ThAu2Si2 (I4/mmm): theory against experiment

Lattice constant a: calculated: DFT (r2SCAN) 4.356 Å | measured: 4.295 Å (ThCr2Si2 type, annealed at 500 C, X-ray powder diffraction)
Lattice constant c: calculated: DFT (r2SCAN) 10.09 Å | measured: 10.347 Å (ThCr2Si2 type, annealed at 500 C, X-ray powder diffraction)